DFT results

BaPt₄Cu (112̄1) (space group P6̄m2) by r²SCAN -> surface energy per unit area 1.44 J/m2
LiCuZnSnS4 (space group I-4), (112) surface by r2SCAN+rVV10 (remark: may be polar) -> surface energy per unit area 0.78 J/m2
Mo₃N₄ (0001) (space group P6₃mc) by r²SCAN -> surface energy per unit area 0.07 J/m2
V₇Te₁₀ (401) (space group C2/m) by r2SCAN+rVV10 -> surface energy per unit area 0.83 J/m2
FeAu (space group P4/nmm), (001) surface by r²SCAN -> surface energy per unit area 1.18 J/m2
CuGeO3 (space group P-62m), (10-10) surface by r2SCAN+U+rVV10 -> surface energy per unit area 0.25 J/m2
Mg₃Pt₅B (303̄1) (space group P6₃/mcm) by r²SCAN (remark: perhaps lowered by a distortion) -> surface energy per unit area 1.15 J/m2
Cu₂BeSnSe₄ (102) (space group I4̄) by r²SCAN (remark: may be polar) -> surface energy per unit area 0.49 J/m2